{"compound": "orthorhombic NpRu₂RhB₂", "space_group": "Cmmm", "method": "DFT-r2SCAN", "reflectance (450 nm) [%]": 48, "reflectance (550 nm) [%]": 49, "reflectance (633 nm) [%]": 55, "reflectance (650 nm) [%]": 56}
{"compound": "tetragonal Sr₂BiAs₂", "space_group": "P4/mbm", "method": "r2SCAN+rVV10", "reflectance (450 nm) [%]": 47, "reflectance (550 nm) [%]": 46, "reflectance (633 nm) [%]": 48, "reflectance (650 nm) [%]": 48}
{"compound": "hexagonal Sc₃RuAl₃Ge₂", "space_group": "P-62m", "method": "DFT-r2SCAN", "reflectance (450 nm) [%]": 52, "reflectance (550 nm) [%]": 44, "reflectance (633 nm) [%]": 49, "reflectance (650 nm) [%]": 50}
{"compound": "tetragonal Ca₂Cu₃AuAs₄", "space_group": "P-4m2", "method": "DFT-r2SCAN", "reflectance (450 nm) [%]": 41, "reflectance (550 nm) [%]": 40, "reflectance (633 nm) [%]": 41, "reflectance (650 nm) [%]": 41}
{"compound": "Zr5Bi3N", "space_group": "P63/mcm", "method": "DFT-r2SCAN", "reflectance (450 nm) [%]": 48, "reflectance (550 nm) [%]": 50, "reflectance (633 nm) [%]": 53, "reflectance (650 nm) [%]": 53}
{"compound": "SrLaPd4", "space_group": "F-43m", "method": "DFT-r2SCAN", "reflectance (450 nm) [%]": 43, "reflectance (550 nm) [%]": 50, "reflectance (633 nm) [%]": 58, "reflectance (650 nm) [%]": 56}
{"compound": "SrPt2InGe", "space_group": "P21/m", "method": "DFT-r2SCAN", "reflectance (450 nm) [%]": 50, "reflectance (550 nm) [%]": 62, "reflectance (633 nm) [%]": 60, "reflectance (650 nm) [%]": 60}
{"compound": "orthorhombic Hf₅Ga", "space_group": "Cmmm", "method": "DFT-r2SCAN", "reflectance (450 nm) [%]": 50, "reflectance (550 nm) [%]": 53, "reflectance (633 nm) [%]": 60, "reflectance (650 nm) [%]": 61}
{"compound": "TaPdPt3", "space_group": "C2/c", "method": "DFT-r2SCAN", "reflectance (450 nm) [%]": 54, "reflectance (550 nm) [%]": 53, "reflectance (633 nm) [%]": 55, "reflectance (650 nm) [%]": 55}
{"compound": "Ag2Al3", "space_group": "P-1", "method": "DFT-r2SCAN", "reflectance (450 nm) [%]": 73, "reflectance (550 nm) [%]": 77, "reflectance (633 nm) [%]": 80, "reflectance (650 nm) [%]": 81}
{"compound": "L21 Pd₂HfAl", "method": "DFT-r2SCAN", "reflectance (450 nm) [%]": 37, "reflectance (550 nm) [%]": 32, "reflectance (633 nm) [%]": 51, "reflectance (650 nm) [%]": 56}
{"compound": "ZrZn2Ge", "space_group": "I4/mmm", "method": "DFT-r2SCAN", "reflectance (450 nm) [%]": 54, "reflectance (550 nm) [%]": 56, "reflectance (633 nm) [%]": 56, "reflectance (650 nm) [%]": 56}
{"compound": "rhombohedral Y₂Ag₁₅Zn₂", "space_group": "R-3m", "method": "DFT-r2SCAN", "reflectance (450 nm) [%]": 58, "reflectance (550 nm) [%]": 75, "reflectance (633 nm) [%]": 81, "reflectance (650 nm) [%]": 81}
{"compound": "Sc4CuGa3", "space_group": "R-3m", "method": "DFT-r2SCAN", "reflectance (450 nm) [%]": 49, "reflectance (550 nm) [%]": 53, "reflectance (633 nm) [%]": 54, "reflectance (650 nm) [%]": 53}
{"compound": "TaNb2Rh", "space_group": "Ama2", "method": "DFT-r2SCAN", "reflectance (450 nm) [%]": 66, "reflectance (550 nm) [%]": 66, "reflectance (633 nm) [%]": 66, "reflectance (650 nm) [%]": 66}
{"compound": "CaMg4Ge2", "space_group": "P42/mnm", "method": "DFT-r2SCAN", "reflectance (450 nm) [%]": 57, "reflectance (550 nm) [%]": 61, "reflectance (633 nm) [%]": 56, "reflectance (650 nm) [%]": 55}
{"compound": "cubic Rb₂AgPdF₆", "space_group": "Fm-3m", "method": "DFT-r2SCAN", "reflectance (450 nm) [%]": 33, "reflectance (550 nm) [%]": 28, "reflectance (633 nm) [%]": 8, "reflectance (650 nm) [%]": 6}
{"compound": "tetragonal ordered YIn₀.₇₅Al₀.₂₅", "space_group": "P4/mmm", "method": "DFT-r2SCAN", "reflectance (450 nm) [%]": 62, "reflectance (550 nm) [%]": 60, "reflectance (633 nm) [%]": 61, "reflectance (650 nm) [%]": 61}
{"compound": "Ca2RhAl3", "space_group": "P63/mmc", "method": "DFT-r2SCAN", "reflectance (450 nm) [%]": 58, "reflectance (550 nm) [%]": 53, "reflectance (633 nm) [%]": 55, "reflectance (650 nm) [%]": 55}
{"compound": "Pd7As2Te", "space_group": "I4/mmm", "method": "DFT-r2SCAN", "reflectance (450 nm) [%]": 42, "reflectance (550 nm) [%]": 49, "reflectance (633 nm) [%]": 55, "reflectance (650 nm) [%]": 56}
{"compound": "monoclinic La₆BiP₂Se₃", "space_group": "C2/m", "method": "r2SCAN+rVV10", "reflectance (450 nm) [%]": 28, "reflectance (550 nm) [%]": 27, "reflectance (633 nm) [%]": 21, "reflectance (650 nm) [%]": 20}
{"compound": "MgRuBi", "space_group": "I4/mmm", "method": "DFT-r2SCAN", "reflectance (450 nm) [%]": 45, "reflectance (550 nm) [%]": 49, "reflectance (633 nm) [%]": 50, "reflectance (650 nm) [%]": 49}
{"compound": "tetragonal TaNiRh₂", "space_group": "P4/mmm", "method": "DFT-r2SCAN", "reflectance (450 nm) [%]": 62, "reflectance (550 nm) [%]": 62, "reflectance (633 nm) [%]": 60, "reflectance (650 nm) [%]": 59}
{"compound": "Nb3AsSe3", "space_group": "P63/m", "method": "DFT-r2SCAN", "reflectance (450 nm) [%]": 39, "reflectance (550 nm) [%]": 40, "reflectance (633 nm) [%]": 43, "reflectance (650 nm) [%]": 45}
{"compound": "tetragonal VMn₃Co₄", "space_group": "I4/mmm", "method": "DFT-r2SCAN", "reflectance (450 nm) [%]": 54, "reflectance (550 nm) [%]": 59, "reflectance (633 nm) [%]": 60, "reflectance (650 nm) [%]": 60}
{"compound": "Ga4Al5", "space_group": "Cmmm", "method": "DFT-r2SCAN", "reflectance (450 nm) [%]": 89, "reflectance (550 nm) [%]": 88, "reflectance (633 nm) [%]": 88, "reflectance (650 nm) [%]": 88}
{"compound": "orthorhombic Sc₆Cu₅Zn", "space_group": "Cmmm", "method": "DFT-r2SCAN", "reflectance (450 nm) [%]": 34, "reflectance (550 nm) [%]": 37, "reflectance (633 nm) [%]": 44, "reflectance (650 nm) [%]": 45}
{"compound": "Ca2Ag4ZnGa3", "space_group": "P-4m2", "method": "DFT-r2SCAN", "reflectance (450 nm) [%]": 72, "reflectance (550 nm) [%]": 78, "reflectance (633 nm) [%]": 82, "reflectance (650 nm) [%]": 83}
{"compound": "tetragonal YScGa₆", "space_group": "P4/mmm", "method": "DFT-r2SCAN", "reflectance (450 nm) [%]": 71, "reflectance (550 nm) [%]": 71, "reflectance (633 nm) [%]": 69, "reflectance (650 nm) [%]": 69}
{"compound": "tetragonal Ti₄RuRh₃", "space_group": "P4/mmm", "method": "DFT-r2SCAN", "reflectance (450 nm) [%]": 50, "reflectance (550 nm) [%]": 47, "reflectance (633 nm) [%]": 46, "reflectance (650 nm) [%]": 46}
{"compound": "orthorhombic MgZrCdTl", "space_group": "Pmmm", "method": "DFT-r2SCAN", "reflectance (450 nm) [%]": 51, "reflectance (550 nm) [%]": 51, "reflectance (633 nm) [%]": 51, "reflectance (650 nm) [%]": 51}
{"compound": "hexagonal ErOs₂", "space_group": "P6₃/mmc", "method": "DFT-r2SCAN", "reflectance (450 nm) [%]": 57, "reflectance (550 nm) [%]": 62, "reflectance (633 nm) [%]": 63, "reflectance (650 nm) [%]": 63}